We ran DFT (r2SCAN) on orthorhombic CsO₄I and found that its calculated VBM–CBM gap is 3.35 eV.
When Ba₂HfZrS₆ (P4mm, tetragonal) is calculated with hybrid DFT (HSE06), the calculated VBM–CBM gap is 1.27 eV.
We ran r2SCAN+rVV10 on a sheet of tin monoxide (SnO) (Pca2₁, orthorhombic) (2 layers) and found that its electron band mass is 0.54 m₀.
We ran hybrid DFT (HSE06) on the (101) surface of Zr4AuAs (P4/mcc) (4.2 Å film) and found that its density of states within about 0.2 eV of the Fermi energy is 0.804 states/eV per atom.
When TaWS₄ (Pmma, orthorhombic) is calculated with r2SCAN+rVV10, the atomic volume is 18.8 Å³ per atom.
When the (112̄0) facet of MgCuP (P6₃mc, hexagonal) (3.9 Å film) is calculated with DFT (r2SCAN), the surface energy σ is 1.12 J/m2.
We ran hybrid DFT (HSE06) on a neutral missing S atom in HfSnS₂ (R3̄m, rhombohedral) (36-atom cell) and found that its density of states within about 0.4 eV of the Fermi energy is 0.398 states/eV per atom.
When the (001) facet of LaIrIn₂ (Cmcm, orthorhombic) (16.3 Å film) is calculated with r2SCAN+SOC, the density of states within about 0.2 eV of the Fermi energy is 0.543 states/eV per atom.